HSE gives a silicon dopant on a tin site (SiSn) in A15 Mo3Sn [#223] (1 in 8) a density of states within about 0.4 eV of the Fermi level of 0.451 states/eV per atom.
HSE12 predicts that a (110) slab of Ga1 Mg4 Zn1 (about 12 Å thick, with In for the outermost Ga) has a computed band gap of 0.0 eV.
HSE gives Ba3 Ga2 Pt7 [#12] a density of states within about 0.4 eV of the Fermi level of 0.296 states/eV per atom.
r²SCAN predicts that a palladium dopant on a platinum site (PdPt) (site 1 of 3) in Al3 La2 Pt4 Si1 [#115] (1 in 16) has a substitution energy of 0.5 eV.
GGA-PBEsol predicts that an Ag7 Pt3(110) slab [#25] (4.6 Å film) has a work function of 5.1 eV.
GGA-PBEsol gives Al2 Au8 Zn1 [#2] (remark: without LO-TO splitting) a highest zone-center phonon of 306 cm⁻¹.
PET-MAD-S 1.6 (machine-learned potential) gives Mo1 V10 [#12] a shear modulus (Hill average) of 34.13 GPa, a Young's modulus (Hill average) of 94.46 GPa, a Poisson's ratio (Hill average) of 0.384, a longitudinal speed of sound in a polycrystal of 5.211 km/s, a transverse speed of sound in a polycrystal of 2.261 km/s and an elastic Debye temperature of 317.9 K.
HSEsol predicts that a neutral platinum-on-iridium antisite defect (PtIr) (next to 10 Ir and 2 Pt) in Ir7 Pt1 [#225] (32-atom cell) has a density of states within about 0.4 eV of the Fermi level of 0.844 states/eV per atom.